Computed values

- F-43m AlSb with [Se_Sb] = 1.1×10²¹ cm⁻³ (6.25% of Sb sites), periodic dopant array, charge state q = 0, cell fixed to the undoped r2SCAN+rVV10 lattice, no SOC: HSE06 on r2SCAN geometries (remark: not checked against measurements; its carriers are neither clearly free nor bound) theoretical average position of the impurity-derived gap band with respect to the valence band top 1.78 eV, theoretical bottom of the impurity band in the band gap, measured from the valence band maximum 1.47 eV, theoretical upper edge of the dopant-induced band in the gap with respect to the valence-band maximum 2.02 eV, filling fraction of the dopant-induced band in the gap 50 %, degree of localisation on Se of the impurity band in the gap 7 %, total projected weight of the in-gap impurity states on Se's neighbors 20 %
- S-doped SiGe (F-43m, 7.3×10²⁰ cm⁻³, 3.12% of Ge sites substituted), ordered alloy, periodic neutral dopants on -43m-symmetry sites, pristine r2SCAN cell, no SOC: LAK on r2SCAN geometries (remark: not checked against measurements; another form is close in energy, and other methods may prefer it; its carriers are neither clearly free nor bound) theoretical average position of the impurity-derived gap band with respect to the valence band top 1.01 eV, theoretical bottom of the impurity band in the band gap, measured from the valence band maximum 0.57 eV, theoretical upper edge of the dopant-induced band in the gap with respect to the valence-band maximum 1.17 eV, filling fraction of the dopant-induced band in the gap 95 %, degree of localisation on S of the impurity band in the gap 15 %, total projected weight of the in-gap impurity states on S's neighbors 38 %